At the Boltzmann equation in the hybrid HSE06 level, orthorhombic La2ZrO5 in Pnma (temperature: 300) shows a directionally averaged HSE06 κ_L at room temperature of 4.74 W/m·K, a HSE06-BTE phonon thermal conductivity at room temperature, minimised over all directions of 3.46 W/m·K, an anisotropy factor κ_lat(max)/κ_lat(min) at room temperature from the BTE with the HSE06 hybrid functional of 2.05, an average phonon broadening relative to mode frequency at room temperature from the BTE with the HSE06 hybrid functional of 2.62 % and a relative coherence contribution to the lattice thermal conductivity at room temperature (BTE, HSE06) of 9.84 %.
According to Boltzmann equation in the hybrid HSE06, Ca2HfO4 in Pbca (temperature: 300) has a directionally averaged HSE06 κ_L at room temperature of 5.3 W/m·K, a HSE06-BTE phonon thermal conductivity at room temperature, minimised over all directions of 4.89 W/m·K, an anisotropy factor κ_lat(max)/κ_lat(min) at room temperature from the BTE with the HSE06 hybrid functional of 1.22, a mode-averaged phonon linewidth normalized by frequency at room temperature with the HSE06 hybrid functional of 2.1 % and a relative coherence contribution to the lattice thermal conductivity at room temperature (BTE, HSE06) of 10.76 %.
At the Boltzmann equation in the hybrid HSE06 level, tetragonal Cd3BeSe4 in I-42m (temperature: 300) shows a directionally averaged HSE06 κ_L at room temperature of 5.7 W/m·K, a HSE06-BTE phonon thermal conductivity at room temperature, minimised over all directions of 5.29 W/m·K, an anisotropy factor κ_lat(max)/κ_lat(min) at room temperature from the BTE with the HSE06 hybrid functional of 1.10, an average phonon broadening relative to mode frequency at room temperature from the BTE with the HSE06 hybrid functional of 0.99 % and a relative coherence contribution to the lattice thermal conductivity at room temperature (BTE, HSE06) of 1.71 %.
According to Boltzmann equation in the hybrid HSE06, monoclinic Cu2ZnSiSe2S2 in Pc (temperature: 300) has a directionally averaged HSE06 κ_L at room temperature of 4.19 W/m·K, a HSE06-BTE phonon thermal conductivity at room temperature, minimised over all directions of 4.06 W/m·K, an anisotropy factor κ_lat(max)/κ_lat(min) at room temperature from the BTE with the HSE06 hybrid functional of 1.06, an average phonon broadening relative to mode frequency at room temperature from the BTE with the HSE06 hybrid functional of 3.24 % and a relative coherence contribution to the lattice thermal conductivity at room temperature (BTE, HSE06) of 3.24 %.